Within HSE06, the (100) face of marcasite-type osmium ditelluride (21.1 Å film) is found to have a calculated electronic band gap of 0.00 eV.
Within PBEsol, the (010) face of RaN2 (#15) (4.5 Å film) is found to have a calculated electronic band gap of 0.00 eV.
Sn(Mn) in Ca3MnNiO6 (#167) (1 in 4) was studied in DD-PBE0 (remark: not the ground state), where its calculated largest E_g near the Fermi energy equals 3.800 eV, its calculated HOMO-LUMO gap equals 3.800 eV, its net spin magnetization integrated over the cell equals 17 μ_B and its highest spin moment of any atom equals 2.635 μ_B.
Within r²SCAN, Ti(Cd) in zinc-blende cadmium selenide (#216) (1 in 16) is found to have a net spin magnetization integrated over the cell of 1.926 μ_B and a highest spin moment of any atom of 1.528 μ_B.
Within PBEsol, Ti substituting for Zr (15-fold site) in Zr5Ge3 (P63/mcm) (1 in 20) is found to have an energy of substitution of 0.61 eV.
The (11-20) face of NbTi2C3 (#164) (9.2 Å film) was studied in MACE-MPA-0 (machine-learned potential), where its surface formation energy equals 3.12 J m⁻².
Within MACE-MPA-0 (machine-learned potential), Ca2Mg3Zn (#194) is found to have an average volume per atom of 26.1 A^3/atom.
ZrS2IBr (#2) was studied in HSE06+D3, where its lattice parameter along the a axis equals 6.946 angstrom, its lattice constant b equals 7.024 angstrom, its lattice constant c equals 7.497 angstrom, its crystal density equals 4.091 g/cm³, its nearest-neighbor distance averaged over all atoms equals 2.464 angstrom and its average layer-to-layer distance equals 6.850 angstrom.
Co substituting for Pd (12-fold site) in Pd5ZnSe (P4/mmm) (1 in 20) was studied in HSE06, where its net spin magnetization integrated over the cell equals 2.023 μ_B and its highest spin moment of any atom equals 2.136 μ_B.
Within r²SCAN, V(Ca)[0] in CaIr2Ge2 (#139) (25-atom cell, from the pure elements) is found to have a formation energy E_f of 3.38 eV.
Within HSE12s, YScRhPt (P4mm) (remark: doubtful) is found to have an electronic density of states near the Fermi level (within about 0.2 eV) of 0.497 states/eV per atom and an average v_F of 5.919 10⁵ m/s.
V(Ge)[0] in V6AlGe (#200) (32-atom cell) was studied in r²SCAN, where its electronic density of states near the Fermi level (within about 0.4 eV) equals 1.248 states/eV per atom, its spin polarisation near the Fermi level equals -9.49 %, its net spin magnetization integrated over the cell equals 9.53 μ_B and its highest spin moment of any atom equals 0.440 μ_B.